{"formula": "monoclinic Ba2LaNbO6", "sg": "C2/m", "xc": "GGA-PBE", "calculated smallest direct gap [eV]": 3.212}
{"formula": "tetragonal Al2AsP", "sg": "P-4m2", "case": "-1.5% axial strain along [110] at fixed cross-section", "xc": "GGA-PBE", "static dielectric constant": 10.9}
{"formula": "triclinic Al2SnO5", "sg": "P-1", "case": "biaxially strained by -0.8% in the (001) plane", "xc": "SevenNet-l3i5 (machine-learned potential)", "volume [Å³/atom]": 10.8}
{"formula": "tetragonal IrCu", "sg": "P4/mmm", "case": "lattice parameters set to NiCu values", "xc": "SCAN", "density of states within about 0.2 eV of the Fermi level [states/eV per atom]": 1.045, "mean Fermi velocity [10⁵ m/s]": 4.705}